First-principles data

harmonic transition-state theory on r²SCAN+rVV10//rev-vdW-DF2 predicts that the reaction RhCp(CO)* → Rh(CO)* + (Cp)* on Al/Rh-terminated RhAl(110) (remark: the same calculation in rev-vdW-DF2 missed its lab check on barriers) has a log10 of the forward rate constant in s⁻¹ (200 °C) of 3.7, a log10 of the forward rate constant in s⁻¹ (300 °C) of 5.3, a log10 of the forward rate constant in s⁻¹ (400 °C) of 6.5 and a log10 of the backward rate constant in s⁻¹ (300 °C, per site at unit coverages) of 10.6.
HSE06 on r²SCAN geometries predicts that an O atom (bonded to 3 Ga; 2.43 Å from the defect) at interstitial H (charge -1; as a hydroxyl; nearest metals In at 2.5 Å, Ga at 2.6 Å, Ga at 2.7 Å, In at 2.8 Å and Ga at 2.9 Å) in amorphous form of InGaZnO₄ (remark: such values missed their lab check; a learned potential made the glass; metals trap two of the electrons, and in HSE06 such forms are almost never as stable as charge +1) has a quadrupole coupling C_Q of ¹⁷O of 5.11 MHz.
harmonic transition-state theory on r²SCAN+rVV10//rev-vdW-DF2 gives the CH₂CCH* → CH₂* + CHC* step on Si-terminated RhSi(011), MnP prototype, with b < a < c (remark: the same calculation in rev-vdW-DF2 missed its lab check on barriers) a log10 of the forward rate constant in s⁻¹ (200 °C) of -4.9, a log10 of the forward rate constant in s⁻¹ (300 °C) of -1.7, a log10 of the forward rate constant in s⁻¹ (400 °C) of 0.6 and a log10 of the backward rate constant in s⁻¹ (300 °C, per site at unit coverages) of 3.5.
r²SCAN+rVV10//rev-vdW-DF2 gives the dissociation of adsorbed cyclo[CH₂CH₂CHCHCH] into adsorbed CpH and H on the Al/Ir-terminated IrAl(110) surface (remark: not checked against measurements) a reaction energy (each species adsorbed separately) of -0.82 eV.